Computed values

## Co3ZnN (Pm-3m), (211) surface
r²SCAN results
surface energy σ: 2.03 J/m2

## rhombohedral La2MgSiO6 (#148), (10-14) face
r²SCAN results
surface energy σ: 1.29 J/m2